Q: What does r2SCANh give for InCrNbO7 in P-3, #147?
A: The magnetization M is 0.00 μB/atom.

Q: What does r2SCAN+U give for Co2As2O5 in C2?
A: The incompressibility is 12 GPa.

Q: What does LDA give for AgAl4O7 in C2/m (compare: mixture)?
A: The volume V calculated within the local density approximation (LDA) is 10.10 Å3/atom and the formation energy in the local density approximation is -2.819 eV atom⁻¹.

Q: What does HSE06 give for SrCuZnGaS4 in I-4, #82?
A: The calculated band gap Eg is 2.16 eV.